DFT results

| compound | symmetry | case | theory | result |
|---|---|---|---|---|
| ordered Sc3Ga0.25Al0.75 | #123 | point defect V(Sc)⁰ (site 5 of 5), 32-atom supercell, referenced to the pure elements | PBEsol | defect formation enthalpy ΔH_f 1.72 eV |
| B2La5N4O2 | #2 | point defect V(B)⁰, 26-site supercell | HSE12s | DOS near E_F (about ±0.4 eV) 0.149 states/eV per atom |
| wurtzite CdS | - | point defect Ca(Cd), 1 in every 18 substituted | r2SCAN+D3(BJ) | energy of substitution -2.63 eV |
| B2GaP2Sb (11-20) | #156 | 9.0 Å thick layer | r2SCAN+D4 | ionisation energy 4.99 eV |